Simulation summary

Calculations on AuCuSc$_{3}$ (P2/m, monoclinic) with DFT-r2SCAN yield an average nearest-neighbor distance at the 11-coordinate Au site of 2.940 Å.